Crystal, System, Theory, Density of states within about 0.4 eV of the Fermi energy [states/eV per atom]
L12 NbIr3, "Ru_Nb, 1 out of 8", HSE06, 0.411